DFT results

compound	symmetry	case	theory	remark	result
amorphous SiO2 surface carrying 4.1 × 10¹⁴ OH/cm²	-	band of the antisymmetric Si-O stretch of O bonded to two Si (one mode per cell) at the reacting site before the step O-H* + O-SiH3* → (O)2SiH2* + H2 (earlier: SiH3(NiPr2) binds at O-H and loses NiPr2 as HNiPr2), in-plane cell area of 1.5 nm²	r²SCAN+rVV10	one small patch, and a learned potential made the glass	average length of the stretching bonds 1.637 Å; longitudinal Cartesian force constant between the bonded atoms 24.1 eV/Å²; contribution of the assigned motion to the band 62 %
a-InGaZnO (In:Ga:Zn = 1:2:1)	-	O atom (bonded to 2 In and 2 Ga; to 1 In and 2 Ga without the defect; 3.38 Å from the defect) at an O vacancy (charge +2; the missing O was bonded to 1 In, 1 Ga and 1 Zn; nearest metals Ga at 1.9 Å, Zn at 2.1 Å, In at 3.0 Å, In at 3.1 Å and In at 3.4 Å)	DFT (r2SCAN)	not checked against measurements; a learned potential made the glass; the structure isn't a minimum in HSE06; includes a lasting rearrangement of the glass; without the cell's charged background, about 0.2 eV higher per unit of positive charge; with the core hole its sign may differ	initial-state O 1s binding energy relative to the average for oxygen in the defect-free film 1.27 eV; defect-induced initial-state shift in the O 1s binding energy of the same atom 0.99 eV
the gas-phase protolysis MoOCl4 + PH3 → MoO(PH2)Cl3 + HCl	-	-	PW6B95-D3(BJ)//ωB97X-D3(BJ)	the same calculation in ωB97M-V missed its lab check on transition metals' reaction enthalpies	Δ_rH(298 K) 28.4 kJ mol⁻¹
adlayer of NiCp on Al-terminated Ni2Al3(10-11)	-	in-plane cell area 1.21 nm²	RPBE//rev-vdW-DF2	not checked against measurements	integral formation energy per adsorbate at 0.8 nm⁻², Ni(s)/CH4(g)/H2(g) references 4.66 eV; integral formation energy per adsorbate at 1.7 nm⁻², Ni(s)/CH4(g)/H2(g) references 4.70 eV; integral formation energy per adsorbate at 2.5 nm⁻², Ni(s)/CH4(g)/H2(g) references 4.88 eV; integral formation energy per adsorbate at 3.3 nm⁻², Ni(s)/CH4(g)/H2(g) references 5.32 eV; integral formation energy per adsorbate at 4.1 nm⁻², Ni(s)/CH4(g)/H2(g) references 5.98 eV
one cadmium adatom on unsupported graphene with a 555–777 reconstructed divacancy	-	at the highest point of the minimum-energy path through the sheet	r²SCAN+rVV10	-	out-of-plane distance from the center plane of the sheet 0.21 Å; net atomic charge of Cd from Bader analysis 0.88 e; atomic moment of cadmium by Hirshfeld analysis 0.00 μB; N↑ − N↓ 0.0 μB; nearest-neighbour Cd–C distance 1.98 Å; E_def(sheet) 9.16 eV
tetragonal pentamolybdenum trisilicide (Mo5Si3)	I4/mcm, No. 140	W5Si3-type, (110)[001] shear, other stress components relaxed	DFT (r2SCAN)	-	shear stress (true) at 21% applied shear strain 17.4 GPa; shear stress (true) at 24.5% applied shear strain 17.5 GPa; shear stress (true) at 26.3% applied shear strain 17.6 GPa; shear stress (true) at 28% applied shear strain 17.6 GPa; shear stress (true) at 28.9% applied shear strain 17.3 GPa
bare Si(100) slab with p(2×2) dimer buckling	-	O atom (in O4Ru; bonded to Ru, and to Si of the surface; O-Ru 2.04 Å, O-surface Si 1.60 Å; one of 2 alike) of reacted RuO4 (inserted into a surface Si-Si bond), at a coverage of 0.85/nm²	r²SCAN on r²SCAN+rVV10 geometries	other products may be lower	atoms-in-molecules (AIM) charge on O in the ground state -1.31 e; final-state Bader charge of O, including the core-hole charge -0.82 e; Bader electron gain ΔN of the adsorbate in response to core ionization (overestimates the transferred charge) 0.44
orthorhombic nickel monosilicide (NiSi)	Pnma, No. 62	randomly distributed substitutional V on Ni sites, 3.1 per 100 lattice sites, i.e. 6% of the Ni sublattice, ferromagnetic initialization, static lattice, directionally averaged	r²SCAN + Kubo-Greenwood on PBEsol geometries	this functional tends to overestimate metals' moments	spin-resolved residual resistivity for spin aligned with the starting magnetization 140 μΩ·cm; single-spin-channel residual resistivity ρ_0 (spin antiparallel to the initial magnetisation) 190 μΩ·cm